Formula & Symmetry & Functional & Theoretical band gap [eV] \\
\hline
MoBeN2 & R3m & HSE06 & 1.8 \\